First-principles data

[hybrid DFT (HSE06)] scheelite-type ZrSiO₄, In dopant on a Zr site, dopant: In, 25%: calculated widest gap near the Fermi level = 5.577 eV, calculated gap between filled and empty levels = 0.000 eV; vs experiment: undoped ZrSiO4 (amorphous): band gap = 6.0 eV